Calculated properties

Q: What does DD-PBE0 on HSE06 geometries give for the Nb–F complex (Nb_Hf–F_i) in monoclinic HfO2 (charge +1, spin 1/2, about C1 symmetry, nucleus: O with 3 Hf at 2.06 to 2.15 Å and 1 O at 2.23 Å, 2.23 Å from the atom with the most spin)?
A: The ¹⁷O isotropic hyperfine coupling constant is -48.9 MHz, the uniaxial hyperfine constant b of the oxygen-17 nucleus (A∥ = a + 2b) is -32.5 MHz, the oxygen-17 quadrupole coupling constant (QCC) is -2.65 MHz and the atomic spin population (Voronoi partitioning) is 0.191 electrons.